Calculated properties

Formula	Symmetry	Case	Theory	Remark	Result
Zr2S3Te	P3m1	neutral Te vacancy, 24-atom cell	optB88-vdW	doubtful	electronic density of states near the Fermi level (within about 0.4 eV) 0.373 states/eV per atom
ScAlO$_3$	R3c, No. 161	-	PBEsol	doubtful	electron band mass 2.67 mₑ
beta-tin Si	-	Bi on a lattice site (Bi$_\text{Si}$), on 1 of 32 sublattice sites	LDA	-	electronic density of states near the Fermi level (within about 0.4 eV) 0.353 states/eV per atom
VGe$_2$Sb	R3m, No. 160	(11-20) face, slab thickness = 3.6 Å	PBE	-	E$_{vac}$ − E$_{CBM}$ 4.39 eV